Simulation summary

CCSD(T)//ωB97X-D3(BJ) predicts that the gas-phase dissociative electron attachment e⁻ + Sn(O)Me2 → Sn(O)Me⁻ + CH3 (remark: not checked against measurements) has a thermochemical onset at 0 K of 0.03 eV. CCSD(T)//ωB97X-D3(BJ) predicts that the gas-phase dissociative electron attachment e⁻ + Si(SiH3) → Si + SiH3⁻ (remark: not checked against measurements) has a thermochemical onset at 0 K of 1.10 eV.